Crystal  Symmetry  Case  Theory  Remark  Result
Nb$_4$V  No. 87  -  PBEsol  -  average DOS within approximately ±0.2 eV of the Fermi level 1.540 states/eV per atom
Ca$_3$GeO$_5$  No. 215  -1% isotropic strain within the (001) plane  r²SCAN  -  mean atomic volume 14.4 A^3/atom
Cu$_3$Mo$_3$Rh$_2$  No. 155  -  PBEsol+DMFT  -  theoretical band gap 0.00 eV
Fe2TeSeS2  Pm  +3% biaxial strain in the (100) plane  MACE-MPA-0 (machine-learned potential)  -  mean atomic volume 16.8 A^3/atom
Co$_3$Cr  No. 194  -  PBEsol  -  lattice parameter along the a axis 4.885 Å; length of lattice vector c 3.894 Å; density ρ 9.444 g/cm³; mean nearest-neighbour distance 2.402 Å
MnBSbO  Pmc21  -  HSE06  -  largest on-site spin moment 4.127 Bohr magnetons
NbSb$_2$Sr  No. 166  -  PET-OMAD-S (machine-learned potential)  -  formation energy from the elements -0.43 eV atom⁻¹
Ge$_2$Pb$_2$SSe$_3$  No. 65  -  vdW-DF-cx  doubtful: it includes the strain energy of another functional's geometry  formation energy from the elements -0.43 eV atom⁻¹
Ir$_6$NiRu  No. 65  -  MACE-MPA-0 (machine-learned potential)  -  bulk modulus B$_0$ 383 GPa
B2Cl3I3  P-6  -  B3LYP  -  theoretical band gap 4.08 eV
HgZnSSe  Cm  -  BLYP  -  mean atomic volume 27.0 A^3/atom
AlNaS$_2$  No. 164  -  mTASK  -  hole conductivity effective mass (directional harmonic mean) 1.232 m_0
hexachlorobenzene (C$_6$Cl$_6$)  -  -  rev-vdW-DF2  doubtful  hole conductivity effective mass (directional harmonic mean) 1.911 m_0
Ga$_2$SSe  No. 8  -3% axial strain in the [100] direction  r2SCAN+D3(BJ)  -  mean atomic volume 23.8 A^3/atom
As$_2$Bi$_3$Ga$_5$  No. 119  -  PBEsol  -  mean atomic volume 27.9 A^3/atom
SiH<sub>3</sub>BrClF  Pnma  -  rVV10  -  theoretical band gap 1.90 eV